Calculations on the gas-phase dissociative ionization e⁻ + HfCl3(OtBu) → HfCl3⁺ + OtBu + 2 e⁻ with r2SCAN-D4//ωB97X-D3(BJ) (remark: not checked against measurements) yield a thermochemical threshold at 0 K of 13.14 eV.
Calculations on monoclinic (P21/c) HfO2 with Pb on 6.25% of the cation sites and compensating vacancies on 3.12% of the O sites (stress-free, one quasi-random Hf30Pb2O62 cell) with r²SCAN (remark: not checked against measurements) yield a shortest pseudocubic lattice parameter of 5.119 Å, a second-longest pseudocubic lattice parameter of 5.179 Å and a maximum pseudocubic lattice parameter of 5.329 Å.
Calculations on the reaction CH3NH* → CH3N* + H* on Si-terminated ZrSi2(021) (axes c < a < b) with optB88-vdW//rev-vdW-DF2 (remark: not checked against measurements) yield a reaction energy with each species adsorbed separately of -0.15 eV.
Calculations on Cl-for-O substitution in the TaN(001)/a-HfO$_{2}$/TaN(001) stack (excess O: 4.8 nm⁻²) (2.0 Å from the electrode's outer plane at interface 1, at a site bonded to 2 Hf + 1 Ta, 8.0×10¹³ per cm²) with HSE06 (remark: one site in one model) yield a defect-to-electrode electron transfer (Bader charge analysis) of 0.43 and a Bader charge on Cl of -0.72 e.
With optB88-vdW//r2SCAN+rVV10, we obtain for H2O adsorbed on a full inhibitor layer of (dimethylamino)trimethylsilane (bound by SiMe3(NMe2) + H* → SiC3H9* + C2H7N; 2.8 per nm²) on Cu$_{2}$O(100) with 5.6 bridging OH/nm² (model of native copper oxide) (1.43 nm² cell) (remark: r2SCAN+rVV10 missed its lab check on layers' densities and losses) a molecular adsorption energy (negative if bound) of -0.16 eV.
With r2SCAN+rVV10//rev-vdW-DF2, we obtain for H atom transfer from adsorbed SiH$_{2}$N(CH$_{3}$)$_{2}$ to the Si-terminated NbSi$_{2}$(10-12) surface, leaving SiHN(CH$_{3}$)$_{2}$* (remark: not checked against measurements) a reaction energy with each species adsorbed separately of -0.18 eV.
With r2SCAN+rVV10, we obtain for polar orthorhombic (Pca21) HfO2 with Zr on 25% of the cation sites (stress-free, one quasi-random Hf24Zr8O64 cell) a Z*(Zr), mean of 5.31 e, a Z*(Hf), mean of 5.23 e and a Z*(O), mean of -2.62 e.
Calculations on Ge on N's site in beta-Si3N4 in P63/m (charge +3, on the N site with 3 Si at 1.73 to 1.74 Å) with r²SCAN (remark: the vacancy's electrons may be shared out unevenly) yield a mean Bader charge on 2 Si atoms at 2.1 Å from the defect centre of 2.39 e, a mean Bader charge on 2 N atoms at 2.4 Å from the defect centre of -2.24 e, a Bader charge of one Si atom 2.6 Å from the defect center of 3.07 e, a mean Bader charge on 2 N atoms at 2.7 Å from the defect centre of -2.29 e, a mean Bader charge on 2 N atoms at 3.0 Å from the defect centre of -2.31 e and a Bader charge of one N atom 3.2 Å from the defect center of -2.27 e.